DFT results

Formula	System	Functional	Remark	Zn 1s binding energy shift without final-state effects, relative to the Zn average in the defect-free film [eV]	Initial-state ΔBE(Zn 1s) vs. the same atom without the defect [eV]
amorphous oxide of In and Zn in the atomic ratio 1:3	Zn atom (bonded to 3 O; to 4 O without the defect; 2.46 Å from the defect) at an O vacancy holding one H (charge +1; as H on metal; the missing O was bonded to 1 In and 3 Zn; nearest metals Zn at 1.7 Å, Zn at 2.2 Å, In at 2.2 Å, Zn at 2.5 Å and Zn at 3.2 Å)	r2SCAN meta-GGA	not checked against measurements; a learned potential made the glass; without the cell's charged background, about 0.2 eV higher per unit of positive charge; with the core hole its sign may differ	0.88	0.71
amorphous phase of In-Ga-Zn-O with 2:1:3 cation stoichiometry	Zn atom (neighbours O at 1.88, 1.92, 2.10 and 2.11 Å; nearest metal Zn at 2.76 Å; 2.46 Å from the defect) at interstitial H (charge +1; as a hydroxyl; nearest metals Zn at 2.4 Å, Zn at 2.5 Å, Zn at 2.6 Å, Ga at 2.9 Å and Zn at 3.2 Å)	r2SCAN meta-GGA	not checked against measurements; a learned potential made the glass; includes a lasting rearrangement of the glass; without the cell's charged background, about 0.2 eV higher per unit of positive charge; with the core hole its sign may differ	0.09	0.40